{"compound": "amorphous SiO2 with 4.1 OH/nm²", "system": "bis(cyclopentadienyl)ruthenium adsorbed on a full inhibitor layer of bis(dimethylamino)dimethylsilane (bound by SiMe2(NMe2)2 + H* → SiC4H12N* + C2H7N; 2.1 per nm²), less one molecule per cell,, 1.45 nm² cell", "method": "transition-state theory on rev-vdW-DF2//r²SCAN+rVV10", "remark": "not checked against measurements; one patch of a glass that a learned potential made; the reference layer relaxed to a lower form; the slab has a lower form; with estimated vibrations", "Arrhenius activation energy of molecular desorption (250 °C) [eV]": 0.51, "log10 of the rate constant of molecular desorption in s⁻¹ (150 °C)": 10.2, "log10 of the rate constant of molecular desorption in s⁻¹ (250 °C)": 11.4, "log10 of the rate constant of molecular desorption in s⁻¹ (350 °C)": 12.1}
{"compound": "Ru(0001) (clean surface)", "system": "MoCl5 adsorbed on a full inhibitor layer of acetylacetone (enol) (bound by Hacac → C5H7O2* + ½ H2; 2.5 per nm²), 1.57 nm² cell", "method": "transition-state theory on r²SCAN+rVV10", "remark": "not checked against measurements; it binds more strongly between the inhibitors; the adsorbed precursor is ionized, so this holds only at about one per cell; with estimated vibrations", "Arrhenius activation energy of molecular desorption (400 °C) [eV]": 1.89, "log10 of the prefactor of molecular desorption in s⁻¹ (400 °C)": 16.8, "log10 of the rate constant of molecular desorption in s⁻¹ (250 °C)": -1.4, "log10 of the rate constant of molecular desorption in s⁻¹ (400 °C)": 2.7, "log10 of the rate constant of molecular desorption in s⁻¹ (550 °C)": 5.3}
{"compound": "amorphous Si3N4 with 4.3 NH2 and 4.3 NH per 100 Å² of surface", "system": "MoO2Cl2 adsorbed on a full inhibitor layer of hexafluoroacetylacetone (enol) (bound by Hhfac + NH2* → C5HO2F6* + NH3; 1.7 per nm²), less one molecule per cell,, 1.16 nm² cell", "method": "transition-state theory on rev-vdW-DF2//r²SCAN+rVV10", "remark": "not checked against measurements; one patch of a glass that a learned potential made; the slab has a lower form; with estimated vibrations", "Arrhenius activation energy of molecular desorption (400 °C) [eV]": 0.84, "log10 of the rate constant of molecular desorption in s⁻¹ (250 °C)": 9.2, "log10 of the rate constant of molecular desorption in s⁻¹ (400 °C)": 11.0, "log10 of the rate constant of molecular desorption in s⁻¹ (550 °C)": 12.1}
{"compound": "bare W(110)", "system": "MoCl5 adsorbed on a full inhibitor layer of benzotriazole (bound by benzotriazole → C6H5N3*; 2.0 per nm²), 1.48 nm² cell", "method": "transition-state theory on rev-vdW-DF2//r²SCAN+rVV10", "remark": "not checked against measurements; with estimated vibrations", "Arrhenius activation energy of molecular desorption (400 °C) [eV]": 1.69, "log10 of the rate constant of molecular desorption in s⁻¹ (250 °C)": 2.4, "log10 of the rate constant of molecular desorption in s⁻¹ (400 °C)": 6.0, "log10 of the rate constant of molecular desorption in s⁻¹ (550 °C)": 8.3}
{"compound": "amorphous HfO2 with 6.7 OH per nm²", "system": "HfCl4 adsorbed on a full inhibitor layer of aniline (bound by aniline + OH* → C6H6N* + H2O; 4.2 per nm²), 1.19 nm² cell", "method": "transition-state theory on ωB97M-V//r²SCAN+rVV10", "remark": "not checked against measurements; one patch of a glass that a learned potential made; with estimated vibrations", "Arrhenius activation energy of molecular desorption (250 °C) [eV]": 0.72, "log10 of the rate constant of molecular desorption in s⁻¹ (150 °C)": 10.5, "log10 of the rate constant of molecular desorption in s⁻¹ (250 °C)": 12.1}
{"compound": "amorphous Al2O3 with 7.2 OH per nm²", "system": "MoCl5 adsorbed on a full inhibitor layer of benzenethiol (bound by PhSH + OH* → C6H5S* + H2O; 2.7 per nm²), less one molecule per cell,, 1.11 nm² cell", "method": "transition-state theory on HSE06-D3(BJ)//r²SCAN+rVV10", "remark": "not checked against measurements; one patch of a glass that a learned potential made; the slab has a lower form; with estimated vibrations", "Arrhenius activation energy of molecular desorption (400 °C) [eV]": 1.76, "log10 of the rate constant of molecular desorption in s⁻¹ (250 °C)": 2.5, "log10 of the rate constant of molecular desorption in s⁻¹ (400 °C)": 6.3, "log10 of the rate constant of molecular desorption in s⁻¹ (550 °C)": 8.7}